Calculated properties

formula; symmetry; system; functional; result
Pb3S2Se; Immm, No. 71; (1 0 0) slab, slab thickness = 8.4 Å; SevenNet-0 (machine-learned potential); surface energy per unit area 0.2 J m-2
HfFeGe; I4/mmm, No. 139; -; OFR2; computed band gap Eg 0.0 eV